Computed values

tetragonal TiAlN2 (I4_1/amd, no. 141), interstitial Be diffusion, an ordered alloy by r²SCAN (remark: not checked against measurements) -> Em along [001] 1.49 eV, migration energy for three-dimensional diffusion 1.74 eV, dissolution energy of Be at the rate-limiting saddle point (reference: bulk beryllium) 6.07 eV
3C-SiC, interstitial Pt diffusion, path: the lowest for long-range travel, charge +2 by PBEsol (remark: not checked against measurements) -> activation energy for migration 1.95 eV
hexagonal Ti (P6_3/mmc, no. 194), vacancy-assisted Li migration, on Ti's site, paired with a vacancy of Ti by optB86b-vdW on r2SCAN geometries (remark: not checked against measurements; a structure wasn't relaxed in its final electronic state) -> activation energy for migration within the (001) plane 0.49 eV, upper-bound activation energy for migration in three dimensions 0.61 eV, maximum saddle-point energy of the dopant-moving jumps, with the lowest dopant–vacancy pair as zero 0.45 eV, vacancy–solute binding energy, positive for attraction 0.10 eV
cubic Al3Sc (Pm-3m, no. 221), vacancy-assisted Bi migration, on Al's site, paired with a vacancy of Al by optB86b-vdW on r2SCAN geometries (remark: not checked against measurements; activation energies built on it missed their lab check) -> migration energy for three-dimensional diffusion 1.10 eV, maximum saddle-point energy of the dopant-moving jumps, with the lowest dopant–vacancy pair as zero 0.74 eV
hexagonal VN (P-6m2, no. 187), vacancy-assisted Ir migration, on V's site, paired with a vacancy of V by r²SCAN (remark: not checked against measurements; activation energies built on it missed their lab check) -> Em along [001] 3.04 eV, upper-bound activation energy for migration in three dimensions 3.30 eV, maximum saddle-point energy of the dopant-moving jumps, with the lowest dopant–vacancy pair as zero 0.88 eV
orthorhombic TiSi (Pnma, no. 62), interstitial vanadium diffusion, axes b < c < a by RPBE on r2SCAN geometries (remark: not checked against measurements) -> Em along [010] 0.44 eV, migration energy for three-dimensional diffusion 0.65 eV, dissolution energy of V at the rate-limiting saddle point (reference: bulk vanadium) 4.83 eV
cubic TaC (Fm-3m, no. 225), vacancy-assisted Sn migration, on C's site, paired with a vacancy of C by r²SCAN (remark: not checked against measurements; activation energies built on it missed their lab check) -> migration energy for three-dimensional diffusion 3.39 eV, maximum saddle-point energy of the dopant-moving jumps, with the lowest dopant–vacancy pair as zero 3.15 eV
cubic IrAl (Pm-3m, no. 221), vacancy-assisted Pd migration, on Ir's site, paired with a vacancy of Ir by optB86b-vdW on r2SCAN geometries (remark: not checked against measurements; an upper bound; activation energies built on it missed their lab check) -> migration energy for three-dimensional diffusion 4.40 eV, maximum saddle-point energy of the dopant-moving jumps, with the lowest dopant–vacancy pair as zero 2.75 eV
tetragonal Ru2Al3 (I4/mmm, no. 139), vacancy-assisted Nb migration, on Al's site, paired with a vacancy of Al by optB86b-vdW on r2SCAN geometries (remark: not checked against measurements; a lower, disordered structure isn't counted; an upper bound; activation energies built on it missed their lab check) -> activation energy for migration within the (001) plane 1.16 eV, upper-bound activation energy for migration in three dimensions 3.70 eV, maximum saddle-point energy of the dopant-moving jumps, with the lowest dopant–vacancy pair as zero 1.07 eV
hexagonal NbB2 (P6/mmm, no. 191), vacancy-assisted Ta migration, on Nb's site, paired with a vacancy of Nb by PBEsol on r2SCAN geometries (remark: not checked against measurements; activation energies built on it missed their lab check) -> activation energy for migration within the (001) plane 6.54 eV, upper-bound activation energy for migration in three dimensions 8.79 eV, maximum saddle-point energy of the dopant-moving jumps, with the lowest dopant–vacancy pair as zero 6.54 eV
diffusion of the pair of substitutional Ti and a vacancy on Rh sites along the Σ5 (310)[001] symmetric tilt grain boundary in CsCl-type RhAl by r²SCAN (remark: not checked against measurements; a path might leave an antisite behind; may depend on the cell's width) -> Em along [1-30] 4.61 eV
orthorhombic TiSi2 (Cmcm, no. 63), vacancy-assisted Ni migration, on Si's site, paired with a vacancy of Si, axes a < c < b by PBEsol on r2SCAN geometries (remark: not checked against measurements; activation energies built on it missed their lab check) -> activation energy for migration within the (010) plane 1.36 eV, upper-bound activation energy for migration in three dimensions 2.41 eV, maximum saddle-point energy of the dopant-moving jumps, with the lowest dopant–vacancy pair as zero 1.36 eV